First-principles data

3R-tantalum carbosulfide (R-3m, rhombohedral) by r2SCAN+rVV10 => L* (CIELAB colour) 59, a* -3, CIELAB b* (+ yellow, − blue) -9, chroma (C*ab) 9
Fe3NbV2(PO4)6 (R3, rhombohedral) by r2SCAN+U => net magnetization 0.13 T
TiBrCl (Pmn21, orthorhombic) by HSE => magnitude of the largest Ti magnetic moment within atomic spheres 1.55 μ_B
CuSeS (Pmn21) by r²SCAN => 3d orbital population per Cu atom (occupied states) 9.6, centroid of the occupied Cu 3d PDOS (EF = 0) -2.77 eV, 4p orbital population per Se atom (occupied states) 4.3, centroid of the occupied Se 4p PDOS (EF = 0) -4.01 eV, 3p orbital population per S atom (occupied states) 4.5, centroid of the occupied S 3p PDOS (EF = 0) -4.33 eV